DFT results

SnGeSeTe (R3m), +0.5% (11$\bar{2}$0) biaxial strain | PBE | strain energy E$_{s}$: 0.223 meV atom⁻¹ | half-trace of the in-plane stress tensor (compression negative): 0.330 GPa